[transition-state theory on r2SCAN+rVV10] amorphous SiO₂ with 4.1 OH/nm², reaction [CHO2]* + MoO2Cl2 → Cl* + [CHO2]MoO2Cl at a full inhibitor layer of HCOOH (bound by HCOOH + OH* → CHO2* + H2O; 4.1 per nm²), less one molecule per cell,, 1.45 nm² slab cell, gas phase at 10 Pa (remark: not checked against measurements; one patch of a glass that a learned potential made; the slab has a lower form; with estimated vibrations): log10 of the net rate per site in s⁻¹ at 250 °C, ignoring competing reactions = -6.9, log10 of the net rate per site in s⁻¹ at 400 °C, ignoring competing reactions = -5.6, log10 of the net rate per site in s⁻¹ at 550 °C, ignoring competing reactions = -4.7